Computed values

hexagonal Sb₂CO in P6̄m2, hexagonal, 15 GPa by PBEsol => average volume per atom 13.7 A^3/atom